DFT results

With rev-vdW-DF2, we obtain for CF$_{2}$C(O)O* dissociation to CFC(O)O* + F* at the (0001) surface of ruthenium (remark: this method missed its lab check) an E$_{a}$ from the adsorbed reactant of 0.43 eV.
With rev-vdW-DF2, we obtain for the reaction Al(acac)* → Al* + acac* on Al/Sc-terminated Al3Sc(111) (acac: acetylacetonate) (remark: this method missed its lab check; DFT didn't follow the whole path) an E$_{a}$ from the adsorbed reactant of 0.76 eV.
With r²SCAN+rVV10//rev-vdW-DF2, we obtain for BHBr$_{2}$* dissociation to BHBr* + Br* at the (111) surface of molybdenum (remark: the same calculation in rev-vdW-DF2 missed its lab check; a reactant or product has no intact minimum; further bonds break past the saddle) an E$_{a}$ from the adsorbed reactant of 0.05 eV and an apparent activation energy relative to the gas-phase reactant of -3.16 eV.
With rev-vdW-DF2, we obtain for *PF$_{2}$ → *PF + *F on the Co/Si-terminated CoSi(100) facet (remark: this method missed its lab check) an E$_{a}$ from the adsorbed reactant of 0.36 eV.
Calculations on the ligand dissociation step AlH$_{2}$(Me-amd)(ad) → AlH$_{2}$(ad) + Me-amd(ad) on rhodium (111) (Me-amd: N,N'-dimethylacetamidinate) with rev-vdW-DF2 (remark: this method missed its lab check; a bond is so stretched that an adsorbate may be little more than its pieces) yield an E$_{a}$ from the adsorbed reactant of 0.67 eV.
With rev-vdW-DF2, we obtain for the transfer of one hydrogen atom from AlH(CH$_{3}$)$_{2}$* to the surface, leaving Al(CH$_{3}$)$_{2}$*, on NiAl(110) (Al/Ni-terminated, 8.5 preadsorbed CO/nm²) (simulation cell of 0.94 nm² in the surface plane) (remark: this method missed its lab check on clean surfaces' barriers) an E$_{a}$ from the adsorbed reactant of 0.24 eV.
With RPBE//rev-vdW-DF2, we obtain for SiH$_{3}$N(CH$_{3}$)$_{2}$(ads) → N(CH$_{3}$)$_{2}$(ads) + SiH$_{3}$(ads) on RhSi(011) with Si termination, MnP structure type, axes b < a < c (remark: it probably has a faster way to split) an E$_{a}$ from the adsorbed reactant of 0.73 eV and an apparent activation energy relative to the gas-phase reactant of 0.11 eV.
Calculations on Cl atom transfer from adsorbed SiH$_{3}$Cl to the Si-terminated (112) surface of tetragonal MoSi$_{2}$, leaving SiH$_{3}$* with r²SCAN+rVV10//rev-vdW-DF2 (remark: the same calculation in rev-vdW-DF2 missed its lab check) yield an E$_{a}$ from the adsorbed reactant of 0.41 eV and an apparent activation energy relative to the gas-phase reactant of 0.06 eV.
Calculations on the reaction CH3CH* → CH2CH* + H* on Si-terminated IrSi(011) (axes b < a < c) with rev-vdW-DF2 (remark: this method missed its lab check) yield an E$_{a}$ from the adsorbed reactant of 1.07 eV.
Calculations on the surface reaction CH$_{3}$NCH$_{2}$(ads) → CH$_{3}$NCH(ads) + H(ads) on C49-TiSi$_{2}$(021) with Si termination (lattice parameters a < c < b) with optB88-vdW//rev-vdW-DF2 (remark: the same calculation in rev-vdW-DF2 missed its lab check) yield an E$_{a}$ from the adsorbed reactant of 0.66 eV and an apparent activation energy relative to the gas-phase reactant of -1.01 eV.
Calculations on IrH(CO)$_{2}$* dissociation to Ir(CO)$_{2}$* + H* at the (111) surface of iridium with rev-vdW-DF2 (remark: this method missed its lab check) yield an E$_{a}$ from the adsorbed reactant of 0.18 eV.
Calculations on the reaction Ti(N(CH3)2)* → Ti(CH3NCH2)* + H* on N/Ti-terminated TiN(100) with rev-vdW-DF2 (remark: this method missed its lab check; the barrier may be too low, as DFT didn't follow the whole path; the top lies below the separated reactants or products) yield an E$_{a}$ from the adsorbed reactant of 0.44 eV.
With RPBE//rev-vdW-DF2, we obtain for surface decomposition of CH$_{3}$C(CH$_{2}$)NH* to CH$_{3}$C(CH$_{2}$)N* + H* on the Si termination of NiSi$_{2}$(111) an E$_{a}$ from the adsorbed reactant of 1.45 eV.
Calculations on the reaction Al(acac)* → Al* + acac* on Al/Ir-terminated IrAl(110) (acac: acetylacetonate) with RPBE//rev-vdW-DF2 yield an E$_{a}$ from the adsorbed reactant of 3.12 eV.
With rev-vdW-DF2, we obtain for the reaction Ni(iPr-amd)2* → Ni(CH3CH(CH3)NC(CH2)NCH(CH3)CH3)(iPr-amd)* + H* on Ni/Si-terminated NiSi(111) precovered with 2.6 H per nm² (1.54 nm² cell, iPr-amd: N,N'-diisopropylacetamidinate) (remark: this method missed its lab check on clean surfaces' barriers; the surface itself rearranges; the layer rearranges into a higher form than its reference, and a lower one may exist) an E$_{a}$ from the adsorbed reactant of 1.08 eV.
Calculations on CH$_{2}$CHCHO* dissociation to CHCHCHO* + H* at the (111) surface of copper with rev-vdW-DF2 (remark: this method missed its lab check) yield an E$_{a}$ from the adsorbed reactant of 1.28 eV and an apparent activation energy relative to the gas-phase reactant of 0.46 eV.